Simulation summary

According to scalar-relativistic r²SCAN, an isolated pair of neutral Kr and Rb atoms (lowest electronic state found, relative to the separate atoms) (remark: not checked against measurements) has an interaction energy (1.3 Å apart) of 68.71 eV, an interaction energy (1.4 Å apart) of 50.39 eV, an interaction energy (1.5 Å apart) of 37.15 eV, an interaction energy (1.6 Å apart) of 27.32 eV, an interaction energy (1.8 Å apart) of 14.82 eV and an interaction energy (2 Å apart) of 7.964 eV.